silicon-rich hydrogenated amorphous silicon nitride (SiN:H) with 13% H (modelled as Si52N56H16), one Ar atom, at one cell's bottleneck, in a ring of 8 Si and 5 N atoms, centred 1.39 Å from the nearest atom of the undisturbed glass, closest contact Ar to H 2.13 Å / r²SCAN+rVV10 (remark: the glass is a bond-switching model) / length of the hop over the barrier: 4.3 Å / largest net move of an atom of the glass in the hop over the barrier: 0.6 Å / barrier of that single hop from its shallower side (at coarser settings): 1.43 eV / barrier of that single hop from its deeper side (at coarser settings): 2.25 eV
a-MgSiO$_3$, one He atom, at one cell's bottleneck, in a ring of 1 Mg, 4 Si and 5 O atoms, centred 1.71 Å from the nearest atom of the undisturbed glass, closest contact He to O 2.12 Å / r²SCAN+rVV10 (remark: a learned potential made the glass) / length of the hop over the barrier: 6.0 Å / largest net move of an atom of the glass in the hop over the barrier: 0.1 Å / barrier of that single hop from its shallower side (at coarser settings): 0.94 eV / barrier of that single hop from its deeper side (at coarser settings): 0.96 eV
borosilicate glass with four B to 15 Si (modelled as Si30B8O72), one CO2 molecule, at one cell's bottleneck, in a ring of 9 Si, 1 B and 10 O atoms, centred 1.81 Å from the nearest atom of the undisturbed glass, closest contact C to O 2.49 Å / r²SCAN+rVV10 (remark: the glass is a bond-switching model) / length of the hop over the barrier: 4.8 Å / largest net move of an atom of the glass in the hop over the barrier: 0.6 Å / barrier of that single hop from its shallower side (at coarser settings): 0.25 eV / barrier of that single hop from its deeper side (at coarser settings): 1.09 eV
a-LaAlO$_3$, one Kr atom, at one cell's bottleneck, in a ring of 1 Al, 4 La and 5 O atoms, centred 1.32 Å from the nearest atom of the undisturbed glass, closest contact Kr to O 2.73 Å / r²SCAN+rVV10 (remark: a learned potential made the glass; bonds of the glass change; a lower path may be missing) / length of the hop over the barrier: 1.8 Å / largest net move of an atom of the glass in the hop over the barrier: 2.5 Å / barrier of that single hop from its shallower side (at coarser settings): 0.70 eV / barrier of that single hop from its deeper side (at coarser settings): 1.65 eV